{"compound": "CaAgO2", "space_group": "P4/mmm", "system": "on the lattice of SrAgO2", "method": "PBEsol", "mean distance to the nearest neighbour [Å]": 2.230, "mean distance from the Ca site to its 8 nearest neighbours [Å]": 2.671}